DFT results

Calculations on SrMg2As2(0001) (P-3m1)/zinc sulfide (110) (F-43m) with r2SCAN+rVV10 with HSE06 band edges yield a valence band step from the substrate to the film of 1.26 eV and a conduction band step from the substrate to the film of -0.282 eV.
With r2SCAN+rVV10, we obtain for Fm-3m Pt(111) on P-3m1 SrMg2Bi2(0001) (remark: this method failed a lab check: work of separation) an ideal work of separation of 2.22 J/m2.
With r2SCAN+rVV10, we obtain for Hf2Te(001) (C2/m) covered by Hf5Te4(110) (I4/m) an ideal work of separation of 1.58 J/m2, a minimum distance across the interface d_min of 2.88 Å and a ΔΦ (film relative to the substrate) of 0.0390 eV.
With r2SCAN+rVV10, we obtain for titanium dioxide (100) (P42/mnm) covered by SrGa4O7(100) (C2/c) an ideal work of separation of 1.39 J/m2, a minimum distance across the interface d_min of 1.87 Å and an interfacial dipole energy of 0.729 eV.
Calculations on C2/c Cu6Sn5(100) on Fm-3m Au(110) with r2SCAN+rVV10 yield an ideal work of separation of 2.28 J/m2, a minimum distance across the interface d_min of 2.57 Å and a ΔΦ (film relative to the substrate) of -0.474 eV.
Calculations on MgNi2O3 (Immm, No. 71) (partner: Mg(0001)) with r2SCAN yield a work of adhesion at the interface with Mg(0001) calculated with the r2SCAN functional of 1.41 J/m2, a Wad/W_coh with Mg(0001) (r2SCAN) of 1.156 and an interfacial energy with Mg(0001) (r2SCAN) of 0.34 J/m2.
Calculations on Bi2GeTe4(0001) (R-3m)/cadmium sulfide (111)A (F-43m) with r2SCAN+rVV10 with HSE06 band edges yield a valence band step from the substrate to the film of 0.471 eV and a conduction band step from the substrate to the film of -1.30 eV.
Calculations on neodymium oxytelluride (103) (I4/mmm) covered by silver(110) (Fm-3m) with r2SCAN+rVV10 (remark: this method failed a lab check: work of separation) yield an ideal work of separation of 1.03 J/m2.